DFT results

magnesium sulfate(1 1 0) surface [I4$_{1}$/amd, tetragonal], 4.7 Å thick film by HISS => electron affinity 2.11 eV
CuIn$_{2}$Bi$_{2}$ [C2/c, monoclinic] by LDA (remark: doubtful) => density of states within about 0.4 eV of the Fermi level 0.378 states/eV per atom